{"formula": "C2 Cl1 Sc3", "sg": "P3̄m1", "xc": "r2SCAN+rVV10", "net magnetic moment μ [μ_B/atom]": 0.00}
{"formula": "Ga4 S3 Se5 Zn2", "sg": "P2₁", "xc": "r2SCAN", "net magnetic moment μ [μ_B/atom]": 0.00}
{"formula": "Au", "sg": "R-3", "xc": "r2SCAN+rVV10", "net magnetic moment μ [μ_B/atom]": 0.00}
{"formula": "long-period superstructure ε-Cu₃Sn", "xc": "r2SCAN", "net magnetic moment μ [μ_B/atom]": 0.00}